freestanding corundum-type Ga2O3 (α phase, R-3c) nanosheet with (0001) faces and a thickness of 4 cation layers, indexed on a 5.0 × 5.0 × 13.4 Å cell, bare
functional: r2SCAN+rVV10
remark: this method missed its lab check
change from the bulk in the spacing between cation layers 1 and 2 (counted from the surface, mean of both faces): -19.7 %
change from the bulk in the spacing between cation layers 2 and 3 (counted from the surface, mean of both faces): 5.5 %

the gas-phase abstraction SiH3N(CH3)2 + Cl → SiH2N(CH3)2 + HCl
functional: PBE0-D3(BJ)//ωB97X-D3(BJ)
reaction enthalpy at 298 K: -70.7 kJ/mol

N substituting for O in amorphous Al2O3 sandwiched between Ru(0001) electrodes, 1.4 Å from the electrode's outer plane at interface 1, at a site bonded to 2 Al + 1 Ru, 10.5×10¹³ per cm²
functional: PBEsol
remark: one site in one model; the defect moves or rebonds away from this site; not checked against measurements
formation energy at the electrode's Fermi level (against N2 molecules and O2 molecules): 2.08 eV

MoSi2 (I4/mmm), Ge migration by the vacancy mechanism, on Si's site, paired with a vacancy of Si, rich limits set by the pure elements or spontaneous vacancies, ignoring other compounds
functional: optB86b-vdW on r2SCAN geometries
remark: the same calculation in r2SCAN missed its lab check; may not be converged with the cell's size; diffusion in real samples may be far faster
activation energy of diffusion with equilibrium vacancies (Mo-rich): 2.04 eV
activation energy of diffusion with equilibrium vacancies (Si-rich): 2.73 eV

polar orthorhombic (Pca21) Hf0.5Zr0.5O2 with Ga on 18.8% of the cation sites and compensating vacancies on 4.69% of the O sites, stress-free, one quasi-random Hf13Zr13Ga6O61 cell
functional: HSE06
remark: not checked against measurements
Hill bulk modulus: 162 GPa
Hill shear modulus: 77 GPa

aluminum nitride, Ti(Al), charge +1, atom: N with 3 Al at 1.91 to 1.93 Å and 1 Ti at 1.92 Å, 1.9 Å from the defect
functional: HSE06 ΔSCF on r2SCAN geometries
remark: such values missed their lab check
core-level N 1s binding-energy shift (relative to the perfect crystal): 0.77 eV

bare CoSi2(111), ending in a Si-Co-Si trilayer, N atom (bonded to 2 C and Zr, and to Si of the surface; one of 3 alike) of intact adsorbed Zr(NEtMe)4, coverage 0.91 per nm²
functional: RPBE ΔSCF on r2SCAN+rVV10 geometries
remark: not checked against measurements
core-level N 1s binding-energy shift (relative to N bonded to 2 C and Zr in gaseous Zr(NEtMe)4, after adding the adsorbate-free surface's work function): 1.27 eV

gaseous ZrCl3(NEtMe)⁺, doublet, cation of: trichloro(ethylmethylamido)zirconium
functional: ωB97X-D3(BJ)
zero-point energy: 3.078 eV

the gas-phase dissociative electron attachment e⁻ + TeCl(NHMe) → Te(NHMe)⁻ + Cl
functional: r2SCAN-D4//ωB97X-D3(BJ)
remark: not checked against measurements
thermochemical threshold energy at 0 K: 1.28 eV

gas-phase reaction AlH(N(CH3)2)2 → AlH2(N(CH3)2) + CH3NCH2
functional: RPBE//PBE0-D3(BJ)
remark: the same calculation in ωB97M-V missed its lab check on main-group barriers
activation enthalpy at 298 K (one step): 158.6 kJ/mol

the first intermediate in the aqueous cleavage of the Si-Si bond of Si(SiH3)F2-SiH3 (a cluster model of silicon) by HF with acetic acid, 3 further explicit waters, etchant at 1 mol/L, its parts already together, associative path; at this point: adduct
functional: B3LYP-D4/C-PCM
Si-Si distance (bond to the leaving group): 2.350 Å

α-cristobalite SiO2(101) slab with a surface concentration of 4.9 F atoms per nm², ligand transfer F* + Si(CH3)3(NMe2) → NMe2* + SiF(CH3)3, which hands NMe2 to a top Si atom (originally bonded to 3 O and 1 F), 1.63 nm² cell
functional: rev-vdW-DF2//r2SCAN+rVV10
remark: not checked against measurements
adsorption energy before reaction (negative if bound): -0.45 eV
reaction energy (from the separated reactants to the separated products): -0.41 eV
reaction energy (from the separated reactants to the adsorbed products, before desorption): -0.75 eV
desorption energy of the gaseous product: 0.34 eV

reaction AlH2(EtCp)* → AlH2* + (EtCp)* on Al/Ir-terminated IrAl(110)
functional: rev-vdW-DF2
remark: this method puts whole depositions too far uphill; a bond is so stretched that an adsorbate may be little more than its pieces; a pose with a barely broken bond is lower
reaction energy (each species adsorbed separately): -0.64 eV

gas-phase dissociative electron attachment e⁻ + GaH3(NCMe) → GaH2(NCMe) + H⁻, NCMe: acetonitrile
functional: CCSD(T)//ωB97X-D3(BJ)
remark: not checked against measurements
thermochemical threshold energy at 0 K: 2.81 eV

bare Ru(0001), C atom (in C14H17Ru; bonded to 3 C and Ru; C-C 1.43 to 1.50 Å, C-Ru 2.17 Å) of the adsorbed product of the step Ru(EtCp)2 → C14H17Ru* + H* (Ru(EtCp)2 dissociates at a C-H bond of an ethyl's CH3), coverage 0.99 per nm²
functional: r2SCAN ΔSCF on r2SCAN+rVV10 geometries
remark: not checked against measurements; the product may have lower forms; the hole is probably overscreened in this small cell; a charge-transfer final state, so the main line may lie higher
core-level C 1s binding-energy shift (relative to C bonded to 3 C and Ru in gaseous Ru(EtCp)2, after adding the adsorbate-free surface's work function): 0.59 eV
final-state (screening) part of the C 1s shift (relative to C bonded to 3 C and Ru in gaseous Ru(EtCp)2, after adding the adsorbate-free surface's work function): -1.62 eV

cassiterite (tin dioxide), (N(O)–N(O)) defect complex, in its lowest form at each charge
functional: DD-r2SCAN
remark: not checked against measurements
relaxation volume (charge 0): 5.9 Å³

dissociation of an isolated ReBr2 molecule into ReBr and Br⁻ upon capture of a free electron
functional: PBE0-D3(BJ)//ωB97X-D3(BJ)
remark: not checked against measurements; a ground state's spin is unsure
thermochemical threshold energy at 0 K: 0.86 eV

c-boron nitride, Li(i), charge +1, no free-carrier scattering, 1e20 defects/cm³, 300 K, relaxation-time approximation
functional: r2SCAN + T-matrix and Boltzmann transport
remark: this method missed its lab check on dopants that give free carriers; the defect's scattering is probably a little low
phonon frequency (below which 50% of the heat is carried): 8.9 THz
phonon mean free path (below which 50% of the heat is carried): 360 nm

(CH3)3CN* + O* -> CH3C(CH2)(CH3)N* + OH* on Mo (110)
functional: r2SCAN+rVV10//rev-vdW-DF2
remark: the same calculation in rev-vdW-DF2 missed its lab check
activation barrier from the separately adsorbed reactants: 1.62 eV

Co(CO)(NO)⁺ + H2O + 2e⁻ channel in electron ionization of gas-phase Co(CO)(NO)(OH2)
functional: PBE0-D3(BJ)//ωB97X-D3(BJ)
remark: not checked against measurements
thermochemical threshold energy at 0 K: 8.18 eV

gas-phase reaction SiCl3(CH2CH2CH3) + HOSiH2OSiH2OH → SiCl2(CH2CH2CH3)(OSiH2OSiH2OH) + HCl, second reactant: a molecular model of a pair of neighbouring silanols; surface modeled: silica
functional: ωB97M-V//ωB97X-D3(BJ)
remark: not checked against measurements; a proton relay through the neighboring OH wasn't searched, and can be far lower; part of the path wasn't followed, so the barrier may be higher
activation enthalpy at 298 K (from separated reactants, singlet path): 49.8 kJ/mol

near-interfacial V_O in an amorphous HfO2/In3GaZn2O8 bilayer, both layers amorphous, 0.5 Å into the amorphous In3GaZn2O8 from interface 1, total charge 0, reaction: the O vacancy + H2 → 2 H on its cations
functional: r2SCAN+rVV10
remark: one path at one site in one model; not checked against measurements
forward barrier: 1.01 eV
reverse barrier: 0.94 eV
reaction energy (final less initial state): 0.07 eV

AuAl2 (Fm-3m), O trapped at a vacancy of Au, O next to 3 Al, including the vacancy's formation, O taken from O2 gas, removed Au referred to the pure element
functional: PBEsol on rescaled r2SCAN geometries
remark: not checked against measurements
solution energy (without zero-point energy): -0.73 eV
solution energy (with zero-point energy from r2SCAN): -0.70 eV

W(110) (clean surface), reaction [S]* + Ta(NtBu)(NMe2)3 → NMe2* + [S]Ta(NtBu)(NMe2)2* (Ta(NtBu)(NMe2)3 = (tert-butylimido)tris(dimethylamido)tantalum) at a full inhibitor layer of butanethiol (bound by BuSH → C4H9* + S* + ½ H2; 2.7 per nm²), 1.48 nm² cell, gas at 10 Pa
functional: transition-state theory on optB88-vdW//r2SCAN+rVV10
remark: not checked against measurements; from a constrained structure, not a true saddle; with estimated vibrations
log10 of the rate constant of the reaction from the adsorbed state in s⁻¹ (250 °C): -8.7

polycrystalline fcc Ir interconnect line with a 1 nm nonconducting liner, trench twice as deep as wide, 295 K, diffuse walls, grains as long as the conductor is wide
functional: r2SCAN + a Boltzmann-Landauer line model
remark: not checked against measurements; some of the line model's inputs missed their lab checks; the functionals differ widely on the bulk resistivity
resistance per length (8 nm wide trench): 2110 Ω/μm
resistance per length (10 nm wide trench): 1020 Ω/μm
resistance per length (15 nm wide trench): 299 Ω/μm
resistance per length (20 nm wide trench): 134 Ω/μm
resistance per length (50 nm wide trench): 13.5 Ω/μm
resistance per length (12 nm wide trench): 577 Ω/μm

amorphous HfO2 with 6.7 OH per nm², surface O atom (bonded to H and Hf, and to Hf of the adsorbate; level with the adsorbate-free surface's top heavy atom; one of 2 alike) beside intact adsorbed HfBr4, coverage 0.84 per nm²
functional: r2SCAN+rVV10
remark: one small patch, and a learned potential made the glass
bond length O-H: 0.97 Å
bond length O-Hf: 2.16 Å
bond length O-Hf (to the adsorbate): 2.14 Å

ZrO2:Mg (3.12 cat%) in the monoclinic P21/c phase with compensating V_O on 1.56% of sites, clamped to the polar phase's (001) plane at -1% biaxial strain, in its own lowest orientation, one quasi-random Zr31MgO63 cell
functional: HSE06 on r2SCAN+rVV10 geometries
remark: not checked against measurements
energy relative to the polar Pca21 film: -48.8 meV per formula unit

polar Pca2₁ ZrO2 containing La on 6.25% of cation sites together with compensating O-site vacancies on 1.56% of O sites, stress-free, one quasi-random Zr30La2O63 cell, uniform polarization reversal with oxygen crossing the cation planes, through Pbcm
functional: HSE06 on r2SCAN+rVV10 geometries
remark: not checked against measurements
switching barrier: 152.6 meV per formula unit

the reaction NH3* → NH2* + H* on Rh(111) precovered with 1.3 acac per nm², 1.57 nm² cell, acac: acetylacetonate
functional: optB88-vdW//rev-vdW-DF2
remark: not checked against measurements
reaction energy (each species adsorbed separately): 0.34 eV

dissociation of an isolated MoHCl3 molecule into MoHCl2 and Cl⁻ upon capture of a free electron
functional: CCSD(T)//ωB97X-D3(BJ)
remark: not checked against measurements
thermochemical threshold energy at 0 K: 0.35 eV

pseudomorphic vanadium on iridium (100), 1 monolayer
functional: r2SCAN+rVV10
work function: 3.95 eV
shortest distance from the first layer to substrate Ir: 2.56 Å
Bader charge per atom of the first layer: 0.74 e
magnitude of the top layer's Hirshfeld spin moment per atom: 2.53 μB
top layer's d-band centre relative to the Fermi level: 0.41 eV

β-silicon nitride (P6_3/m, hexagonal), Si(N), charge +2, spin 1/2, on the N site with 3 Si at a mean 1.73 Å, about C1 symmetry, nucleus: Si with 1 N at 1.88 Å and 3 Si at 2.21 to 2.33 Å, part of the defect and with the most spin
functional: r2SCAN on HSE06 geometries
net spin on the atom (in its Voronoi cell): 0.317 electrons